Simulation summary

According to HSE06 hybrid DFT, TlAuSe₂ (P4/mbm) has a theoretical band gap of 0.00 eV.

According to r2SCAN meta-GGA, Os₃Ir₂Cu₃ (R3m) has a formation energy of 0.04 eV per atom.

At the r2SCAN meta-GGA level, YScSi3 (Pmmn) shows a density of 3.72 g/cm³, an energy above competing phases of 83 meV/atom, a cohesive energy of 5.08 eV/atom and a states at Fermi level of 0.50 per eV per atom.

At the r2SCAN+U fit to orders, Monte Carlo level, Cr2O3 (Pbcn) (transition: Néel) shows a Néel temperature by the fit to orders of 103 K. Measurements on Cr2O3 (R-3c) find a Néel temperature of 307 K (approximate).